DFT results

DFT-PBEsol run on stishovite (SiO2), As dopant on a Si site, site fraction 1/8 (remark: doubtful) finished: net magnetic moment of the simulation cell (spin only) = 0.500 μ_B, largest on-site spin moment = 0.131 μ_B